Simulation summary

Calculations on a surface Ge atom (bonded to 3 Ge, and to N of the adsorbate; 0.6 Å below the adsorbate-free surface's top heavy atom; one of 3 alike) beside the adsorbed product of the step Hf(NEtMe)4 → Hf(NEtMe)3* + NEtMe* on bare (100)-oriented germanium surface with asymmetric dimers in a primitive (2×2) pattern (coverage 0.78 × 10¹⁴ cm⁻²) with r²SCAN ΔSCF on r²SCAN+rVV10 geometries (remark: its lab check passed, but had no case like this; a 3p hole stands in for the 3d one; the product may have lower forms) yield a Ge 3d5/2 BE (vs. E_vac of the adsorbate-free surface, one-point calibration to experiment) of 34.09 eV, a Ge 3d5/2 core-level shift with respect to the substrate line of 0.30 eV, an initial-state contribution to the Ge 3d5/2 core-level shift relative to the substrate peak of 0.19 eV and a Ge 3d5/2 core-level shift from the substrate line (final-state part only) of 0.11 eV.